compound; symmetry; system; theory; remark; result
hydroxylated monoclinic ZrO2(001), with 7.5 bridging OH per nm²; -; "reaction O-HfCl3* + H2O → O-HfCl2(OH)* + HCl (co-reactant's ligand exchange; following O-H* + HfCl4 → O-HfCl3* + HCl; the grafted Hf is bonded to two O and one OH of the surface), 1.07 nm² cell"; transition-state theory on HSE06-D3(BJ)//r2SCAN+rVV10; "r2SCAN+rVV10 missed its lab check on barriers; a higher saddle may lie on the way; a lower path may exist; other bonds change too; the barrier may be largely the molecule's release from another site; the products lie above the transition state"; "log rate (base 10, s⁻¹ per free site) with the gas at 1 Torr as the initial state, at 300 °C 1.8; log rate (base 10, s⁻¹ per free site) with the gas at 1 Torr as the initial state, at 400 °C 1.6; log10 of the rate constant in s⁻¹ from the adsorbed state at 100 °C -1.0; log10 of the rate constant in s⁻¹ from the adsorbed state at 200 °C 1.8; log10 of the rate constant in s⁻¹ from the adsorbed state at 300 °C 3.6; log10 of the rate constant in s⁻¹ from the adsorbed state at 400 °C 4.8"
(0001) surface of β-Si3N4 with 6.0 OH and 6.0 NH groups per square nanometre; -; "reaction O-H* + MoO2Cl2 → O-MoO2Cl* + HCl at a full inhibitor layer of bis(dimethylamino)dimethylsilane (bound by SiMe2(NMe2)2 + H* → SiC4H12N* + C2H7N; 2.0 per nm²), in-plane cell area 1.50 nm²"; r2SCAN+rVV10; "an unconfirmed saddle; the slab has a lower form"; "Bader charge of the reacting O atom at the transition state -1.41 e; Bader charge of the reacting H atom at the transition state 0.51 e; Bader charge of the reacting Mo atom at the transition state 2.57 e; Bader charge of the reacting Cl atom at the transition state -0.59 e"
wurtzite Al0.75Sc0.25N with Ca on 2.08% of the cation sites and Hf on 2.08% of the cation sites; -; stress-free, one quasi-random Al34Sc12HfCaN48 cell; DFT-r2SCAN; -; longitudinal wave velocity along the c axis at constant electric displacement 8.99 km/s
silicon oxycarbide (amorphous, 9 at% C, 0 at% H, model formula Si42C10O64); -; one Ar atom, lowest-energy site in one cell, centered 3.33 Å from the nearest atom of the pristine glass, shortest contact Ar–O 3.33 Å; PBE0-D3(BJ) on r2SCAN+rVV10 geometries; "not checked against measurements; the glass is a bond-switching model"; E_sol (vs. free gas, < 0 if bound) -0.24 eV
interstitial H at the coincidence interface of B20 CoSi(001) with Ru(0001); -; 1 solute per 0.96 nm², 5:15 surface unit cell match, twist angle 11.6°, Ru strain 2.5% and -1.4%; DFT-r2SCAN; "this method missed its lab check; an idealized interface, with no sites tried inside the Ru; the host has moments that may be an artifact; the interface was relaxed in a higher electronic state; the conductor would break within itself first"; "Rice-Wang ΔW_sep per solute, solute retained on the cleaved CoSi surface (< 0 embrittling) -0.49 eV; segregation-induced change in W_sep per unit area (solute staying on the CoSi fracture surface) -0.08 J m-2"
an isolated pair of neutral Be and Al atoms; -; lowest electronic state found, relative to the separate atoms; scalar-relativistic ωB97M-V; not checked against measurements; "interaction energy at a separation of 1.2 Å 12.43 eV; interaction energy at a separation of 1.3 Å 9.012 eV; interaction energy at a separation of 1.4 Å 6.384 eV; interaction energy at a separation of 1.5 Å 4.417 eV; interaction energy at a separation of 1.6 Å 2.997 eV; interaction energy at a separation of 1.8 Å 1.289 eV"
cubic calcium difluoride; -; H_i defect, dopant-favourable growth limit, μ_H − μ_H(elemental) = -0.71 eV; r2SCAN with HSE06 band edges; not checked against measurements; "formation energy in the +1 charge state with the Fermi level at the valence band maximum -2.87 eV; formation energy in the 0 charge state with the Fermi level at the valence band maximum 3.12 eV; formation energy in the -1 charge state with the Fermi level at the valence band maximum 8.87 eV; defect formation energy at mid-gap 1.85 eV"
scandium trialuminide; Pm-3m, no. 221; N_i defect, lowest-energy site, N coordinated by 4 Al and 2 Sc, N from NH3 with H2 as by-product; RPBE on rescaled r2SCAN geometries; not checked against measurements; "E_sol (no ZPE) 0.70 eV; heat of solution with the ZPE correction calculated in r2SCAN 0.29 eV"
Heusler CuAuZn2; Fm-3m, no. 225; r2SCAN-optimized geometry; r2SCAN with spin–orbit coupling + Boltzmann transport with a constant mean free path; "the same calculation in r2SCAN missed its lab check; the lattice has imaginary phonons at 295 K in one or more functionals"; "apparent carrier density 1/(e·abs(⟨R_H⟩)) at 295 K 12.5 ×10²² cm⁻³; μ_Hall/ℓ (T = 295 K, MFP ℓ in nm) 0.607 cm²/(V s)"
fluorosilicate glass (SiOF) with 7% F (modelled as Si36F8O68); -; reaction Si-F + HCl → Si-Cl + HF of one molecule with one Si-F bond, at one 1.58 Å bond picked for a low product, with the attacked Si bonded to 1 F and 3 O, and the leaving F to 1 Si; r2SCAN+rVV10; "this method missed its lab check on reaction energies; the glass is a bond-switching model"; "free energy change of the reaction at 25 °C with the by-product evolved as gas and every gaseous species at 1 bar 0.51 eV; free energy change of the reaction at 400 °C with the by-product evolved as gas and every gaseous species at 1 bar 0.51 eV; free energy change of the reaction at 900 °C with the by-product evolved as gas and every gaseous species at 1 bar 0.51 eV"
gas-phase reaction [CuBr]2 → 2 CuBr; -; -; a collision-limit estimate on r2SCAN-D4//PBE0-D3(BJ); not checked against measurements; "log10(k∞,max/s⁻¹) at 200 °C -9.1; log10(k∞,max/s⁻¹) at 300 °C -4.6; log10(k∞,max/s⁻¹) at 400 °C -1.4"
gas-phase dissociative electron attachment e⁻ + ZrCp2Me2 → ZrCp2Me + CH3⁻; -; -; r2SCAN-D4//ωB97X-D3(BJ); not checked against measurements; thermodynamic threshold energy at 0 K 2.55 eV
bare Ru(0001); -; methoxytrimethylsilane adsorbed, 1.01 nm² cell; transition-state theory on rev-vdW-DF2//r2SCAN+rVV10; this method missed its lab check on desorption; "activation energy of non-dissociative desorption at 250 °C (Arrhenius) 0.69 eV; log10 k_des (k_des in s⁻¹) for desorption of the intact molecule at 150 °C 9.7; log10 k_des (k_des in s⁻¹) for desorption of the intact molecule at 250 °C 11.3; log10 k_des (k_des in s⁻¹) for desorption of the intact molecule at 350 °C 12.4; log10 k_des (k_des in s⁻¹) for desorption of the intact molecule at 450 °C 13.1"
Ti(NMe2)4 adsorbed on bare CoSi2(111), ending in a Si-Co-Si trilayer; -; coverage 0.91 per nm², intact; rev-vdW-DF2; -; shortest bond length between an N atom of the adsorbate and an Si atom of the surface 1.87 angstrom
otherwise clean Si(001)-2×1; -; reaction H* + H* → H2(g) (recombinative desorption) at facing atoms of two dimer rows (Si-H and Si-H), 2.36 nm² cell; rev-vdW-DF2//r2SCAN+rVV10; "not checked against measurements; a bare dimer is flat rather than buckled in some state; a state with two lone dangling bonds may have a lower, spin-polarized form; its electronic state is in doubt"; ΔE(ads. products), pre-desorption reaction energy 1.90 eV
CH3CH(CH3)CH3/Al3Ta(110) (Al-terminated); -; -; r2SCAN+rVV10//rev-vdW-DF2; the same calculation in rev-vdW-DF2 missed its lab check; "E_ads (negative if bound) -0.35 eV; reaction energy of formation from gaseous CH4 and gaseous H2 1.80 eV"
the gas-phase reaction RuI3 + H2 → RuHI2 + HI; -; -; CCSD(T)//PBE0-D3(BJ); "not checked against measurements; the program warned about an electronic state"; ΔH(298 K) of reaction 48.3 kJ mol⁻¹
gaseous GaBr3(PMe3); -; -; PBE0-D3(BJ); -; "Ga-Br bond distance, center to ligand 2.316 angstrom; Ga-P bond distance, center to ligand 2.375 angstrom; IAO charge on the central Ga 0.41 e; QTAIM atomic charge q(Ga) at the central atom 1.35 e"
adsorbed CH3CH(CH2)CH3 on Al-terminated θ-CuAl2(001); -; -; RPBE//rev-vdW-DF2; the same calculation in rev-vdW-DF2 missed its lab check; reaction energy of formation from gaseous CH4 and gaseous H2 2.99 eV
Ru2Al3; I4/mmm, no. 139; V_Al defect; DFT-r2SCAN; "not checked against measurements; uses lower magnetic states in which it wasn't relaxed"; "ΔV_m for basal-plane hops 0.3 Å³; Vineyard prefactor of the jump rate, basal-plane hop 8.2 THz; magnitude of the imaginary frequency at the saddle point for basal-plane migration 4.6 THz"
ZrSiO4 in non-crystalline form; -; reaction Zr-O + H2O → Zr-OH + H-O of one molecule with one Zr-O bond, local geometry of one bond selected for a low transition state: length 2.09 Å, Zr–O–Zr angles involving it 98° and 149°, 5 O nearest neighbours at the attacked Zr, 3 Zr at the leaving O; r2SCAN+rVV10; "barely checked against measurements; a learned potential made the glass; other bonds change too; probably about 0.2 eV too low, to judge by coupled cluster on molecules; the search is unsure in glasses with a metal; the attacked bond doesn't fully break"; "energy of the transition state with respect to the separated reactants (free molecule and glass) -1.01 eV; E_act with respect to the molecule's most favorable state next to the bond 0.39 eV"
alpha-aluminum(III) oxide; -; Ta_i defect; DFT-r2SCAN; "the spin is unsure; a lower state may be missing; the guest may have taken a host atom's site"; "unpaired electron count at charge +5 0.0; unpaired electron count at charge +4 1; Ta site-projected magnetic moment inside the PAW augmentation sphere, defect charge +4 0.74 Bohr magnetons"
gas-phase reaction Sb(OEt)3 → Sb(OH)(OEt)2 + C2H4; -; -; r2SCAN-D4//PBE0-D3(BJ); not checked against measurements; single-step enthalpy barrier at 298 K 232.0 kJ mol⁻¹
amorphous SiO2 with 4.1 OH per nm²; -; "Mo(CO)6 adsorbed on a full inhibitor layer of HCOOH (bound by HCOOH + OH* → CHO2* + H2O; 4.1 per nm²), 1.45 nm² cell"; r2SCAN+rVV10; "not checked against measurements; one patch of a glass that a learned potential made; the slab has a lower form"; molecular E_ads, negative for exothermic adsorption -0.55 eV